DFT results

tetragonal Co<sub>2</sub>Hf<sub>2</sub>Sc (No. 127) by r²SCAN -> DOS at E<sub>F</sub> 0.93 per eV per atom
orthorhombic ordered Mg<sub>0.5</sub>Zn<sub>1.5</sub>Ir (No. 65) by r²SCAN -> 5d-projected local density of states at the Fermi level per eV per iridium atom 0.32, 3d-projected local density of states at the Fermi level per eV per zinc atom 0.011
orthorhombic RhGaInS<sub>4</sub> (No. 74) by HSE -> calculated E<sub>g</sub> (with SOC) 0.00 eV
tetragonal NbK<sub>2</sub>F<sub>6</sub> (No. 136) by r²SCAN -> density-of-states mass of conduction electrons 27 m_e, effective DOS N<sub>c</sub> (T = 300 K) 3.6e+21 cm⁻³, ΔE to next CB (same spin) 0.00 eV, energy distance to the bottom of the conduction band of opposite spin 0.51 eV, m*<sub>DOS</sub>,h 31 m_e, N<sub>v</sub> at 300 K 4.3e+21 cm⁻³
triclinic C<sub>12</sub>H<sub>8</sub>O<sub>3</sub>S (No. 2) by r²SCAN+rVV10 -> energy separation ΔE to the next valence band 0.00 eV
monoclinic Ag<sub>2</sub>PdMg<sub>8</sub> (No. 12) by r²SCAN -> avg. Bader charge (Mg) 1.39 e, avg. Bader charge (Pd) -4.34 e, avg. Bader charge (Ag) -3.40 e
monoclinic VLi<sub>2</sub>O<sub>2</sub>F (No. 12) by r²SCAN+U -> EFG tensor eigenvalue V<sub>zz</sub> for Li 0.028 ×10²¹ V/m², η of the EFG at Li 0.01, abs(C<sub>Q</sub>) for Li 0.027 MHz, highest Li NQR frequency 0.013 MHz, EFG tensor eigenvalue V<sub>zz</sub> for V 6.19 ×10²¹ V/m², η of the EFG at V 0.82
Ni2CuGa (P4/mmm) by r²SCAN -> EFG tensor eigenvalue V<sub>zz</sub> for Ni -4.34 ×10²¹ V/m², η of the EFG at Ni 0.16, abs(C<sub>Q</sub>) for Ni 17.0 MHz, highest Ni NQR frequency 8.54 MHz, EFG tensor eigenvalue V<sub>zz</sub> for Cu -3.41 ×10²¹ V/m², η of the EFG at Cu 0.00
monoclinic LaSbS<sub>2</sub>Br<sub>2</sub> (No. 14) by r²SCAN+rVV10 -> B<sub>0</sub> 26 GPa
rhombohedral Sn<sub>3</sub>Se<sub>4</sub> (No. 166) by r²SCAN+rVV10 -> spectral reflectance R(λ) at 450 nm 48 %, spectral reflectance R(λ) at 550 nm 44 %, spectral reflectance R(λ) at 633 nm 37 %, spectral reflectance R(λ) at 650 nm 35 %
hexagonal AgMgLa (No. 189) by r²SCAN -> real part ε<sub>1</sub> of the complex permittivity for 633 nm light -9.0, optical dielectric constant (imaginary part, 633 nm) 14
monoclinic ZrPdSe<sub>2</sub> (No. 14) by r²SCAN+rVV10 -> m*<sub>DOS</sub>,h 1.0 m_e, N<sub>v</sub> at 300 K 2.6e+19 cm⁻³, energy separation ΔE to the next valence band 0.15 eV
AcThTe6 (Amm2) by r²SCAN+rVV10 -> EFG tensor eigenvalue V<sub>zz</sub> for Ac 0.67 ×10²¹ V/m², η of the EFG at Ac 0.69, EFG tensor eigenvalue V<sub>zz</sub> for Th -13.7 ×10²¹ V/m², η of the EFG at Th 0.01, abs(C<sub>Q</sub>) for Th 1027 MHz, highest Th NQR frequency 308 MHz
hexagonal Hf<sub>4</sub>AlC<sub>2</sub>Bi (No. 187) by r²SCAN -> 5d-projected local density of states at the Fermi level per eV per hafnium atom 0.35, 3p-projected local density of states at the Fermi level per eV per aluminum atom 0.12, 2p-projected local density of states at the Fermi level per eV per carbon atom 0.040, 6s-projected local density of states at the Fermi level per eV per bismuth atom 0.019, 6p-projected local density of states at the Fermi level per eV per bismuth atom 0.36
Nb4SnC2Sb (P-6m2) by r²SCAN -> spectral reflectance R(λ) at 450 nm 48 %, spectral reflectance R(λ) at 550 nm 51 %, spectral reflectance R(λ) at 633 nm 54 %, spectral reflectance R(λ) at 650 nm 56 %
orthorhombic Np<sub>2</sub>O<sub>2</sub>Cl<sub>4</sub>F (No. 65) by r²SCAN -> cell volume per atom 23.6 Å³/atom
cubic Ga<sub>12</sub>MgY<sub>4</sub> (No. 229) by r²SCAN -> wavelength of the reflectance dip 690 nm, reflectance at the dip minimum 63 %
cubic Nb<sub>15</sub>Hf (No. 221) by r²SCAN -> elastic tensor component C<sub>11</sub> 238 GPa, elastic tensor component C<sub>12</sub> 133 GPa, elastic tensor component C<sub>44</sub> 12.4 GPa
orthorhombic NiMgAs (No. 62) by r²SCAN -> nickel 3d occupation number per atom 9.0, occupied Ni 3d band center relative to the Fermi level -2.08 eV, arsenic 4s occupation number per atom 1.7, occupied As 4s band center relative to the Fermi level -12.20 eV, arsenic 4p occupation number per atom 4.4, occupied As 4p band center relative to the Fermi level -4.45 eV
monoclinic C<sub>8</sub>H<sub>10</sub>N<sub>8</sub>O<sub>4</sub>Zn<sub>2</sub> (No. 15) by HSE -> calculated energy gap 5.38 eV
rhombohedral MoTa<sub>4</sub>Se<sub>9</sub>S (No. 160) by r²SCAN+rVV10 -> 5d-projected local density of states at the Fermi level per eV per tantalum atom 1.07, 4d-projected local density of states at the Fermi level per eV per molybdenum atom 0.058, 4p-projected local density of states at the Fermi level per eV per selenium atom 0.12, 3p-projected local density of states at the Fermi level per eV per sulfur atom 0.19
tetragonal Co<sub>2</sub>Zr<sub>2</sub>Mg (No. 127) by r²SCAN -> avg. Bader charge (Mg) 1.41 e, avg. Bader charge (Zr) 1.18 e, avg. Bader charge (Co) -1.89 e
orthorhombic Ru<sub>4</sub>Zr<sub>3</sub>P<sub>4</sub> (No. 71) by r²SCAN -> average volume of zirconium atoms by Bader partitioning 13.1 Å³, average volume of ruthenium atoms by Bader partitioning 15.6 Å³, average volume of phosphorus atoms by Bader partitioning 16.0 Å³
Sr6N3H2I (P-3m1) by r²SCAN shifted to the HSE06 gap -> refractive index n (λ → ∞) 2.20, electronic dielectric constant 4.86, refractive index at a wavelength of 589 nm 2.37, zero-frequency electronic birefringence Δn(0) 0.061, refractive-index anisotropy at 589 nm 0.094, Abbe no. 8.3
rhombohedral Li<sub>7</sub>N<sub>2</sub>Cl (No. 166) by r²SCAN -> effective mass of electrons in the (001) plane 0.50 m_e, electron effective mass along the c axis 0.39 m_e
orthorhombic C<sub>5</sub>H<sub>4</sub>N<sub>2</sub>O<sub>2</sub> (No. 62) by r²SCAN+rVV10 -> avg. Bader charge (C) 0.80 e, avg. Bader charge (H) 0.27 e, avg. Bader charge (O) -1.24 e, avg. Bader charge (N) -1.28 e
monoclinic UHg<sub>3</sub>Se<sub>2</sub>F<sub>6</sub> (No. 12) by HSE -> calculated min. direct gap 0.95 eV
Sr2CuO3 (Immm) by r²SCAN shifted to the HSE06 gap -> refractive index for 589 nm light polarised parallel to the a-axis 1.88, refractive index for 589 nm light polarised parallel to the b-axis 2.79, n (E ∥ c, λ = 589 nm) 2.03
Ta4ZnSi (P4/mcc) by r²SCAN -> EFG tensor eigenvalue V<sub>zz</sub> for Ta -9.57 ×10²¹ V/m², η of the EFG at Ta 0.59, abs(C<sub>Q</sub>) for Ta 734 MHz, highest Ta NQR frequency 151 MHz, EFG tensor eigenvalue V<sub>zz</sub> for Zn 2.65 ×10²¹ V/m², η of the EFG at Zn 0.00
tetragonal RuZr<sub>3</sub> (No. 123) by r²SCAN -> avg. Bader charge (Zr) 0.58 e, avg. Bader charge (Ru) -1.75 e
monoclinic TiHf<sub>2</sub>Sc<sub>3</sub>N<sub>6</sub> (No. 12) by r²SCAN -> DOS at E<sub>F</sub> 0.27 per eV per atom
Ca3PtSn3Ge2 (P-62m) by r²SCAN -> formation energy from the elements -0.68 eV/atom